DFT results

## rhombohedral Al7Pd2Th3 (space group #166)
Ziman's formula (on r2SCAN's electron-phonon coupling, with PBEsol's spin-orbit correction) results
temperature coefficient of the phonon-limited resistivity at 300 K: 0.366 % per K

## tetragonal CuHfGe2 (space group #129)
Ziman's formula (on r2SCAN's electron-phonon coupling, with PBEsol's spin-orbit correction) results
temperature coefficient of the phonon-limited resistivity at 300 K: 0.362 % per K

## monoclinic Sc3Te2Se2 (space group #12)
Ziman's formula (on r2SCAN's electron-phonon coupling, with PBEsol's spin-orbit correction) results
temperature coefficient of the phonon-limited resistivity at 300 K: 0.365 % per K

## HfTaAlC (space group P63mc), spin-orbit: if heavy
Ziman's formula (on r2SCAN's electron-phonon coupling, with PBEsol's spin-orbit correction) results
temperature coefficient of the phonon-limited resistivity at 300 K: 0.402 % per K

## V2SnC MAX phase (space group P63/mmc)
Ziman's formula (on r2SCAN's electron-phonon coupling, with PBEsol's spin-orbit correction) results
temperature coefficient of the phonon-limited resistivity at 300 K: 0.407 % per K

## orthorhombic V2TaC (space group #63)
Ziman's formula (on r2SCAN's electron-phonon coupling, with PBEsol's spin-orbit correction) results
temperature coefficient of the phonon-limited resistivity at 300 K: 0.428 % per K

## Th3Ru2Al4 (space group P-62m), spin-orbit: if heavy
Ziman's formula (on r2SCAN's electron-phonon coupling, with PBEsol's spin-orbit correction) results
temperature coefficient of the phonon-limited resistivity at 300 K: 0.350 % per K

## GaHf3N2 (space group P63/mmc)
Ziman's formula (on r2SCAN's electron-phonon coupling, with PBEsol's spin-orbit correction) results
temperature coefficient of the phonon-limited resistivity at 300 K: 0.397 % per K

## cubic OsHf (space group #221)
Ziman's formula (on r2SCAN's electron-phonon coupling, with PBEsol's spin-orbit correction) results
temperature coefficient of the phonon-limited resistivity at 300 K: 0.363 % per K

## hexagonal TaSc3N4 (space group #194), spin-orbit: if heavy
Ziman's formula (on r2SCAN's electron-phonon coupling, with PBEsol's spin-orbit correction) results
temperature coefficient of the phonon-limited resistivity at 300 K: 0.564 % per K

## cubic TlCa3N (space group #221)
Ziman's formula (on r2SCAN's electron-phonon coupling, with PBEsol's spin-orbit correction) results
temperature coefficient of the phonon-limited resistivity at 300 K: 0.359 % per K

## hexagonal Ga2Ta3Hf (space group #187), spin-orbit: if heavy
Ziman's formula (on r2SCAN's electron-phonon coupling, with PBEsol's spin-orbit correction) results
temperature coefficient of the phonon-limited resistivity at 300 K: 0.351 % per K

## hexagonal Bi2ZnZr6 (space group #189)
Ziman's formula (on r2SCAN's electron-phonon coupling, with PBEsol's spin-orbit correction) results
temperature coefficient of the phonon-limited resistivity at 300 K: 0.357 % per K

## orthorhombic ZrHfC (space group #74), spin-orbit: if heavy
Ziman's formula (on r2SCAN's electron-phonon coupling, with PBEsol's spin-orbit correction) results
temperature coefficient of the phonon-limited resistivity at 300 K: 0.409 % per K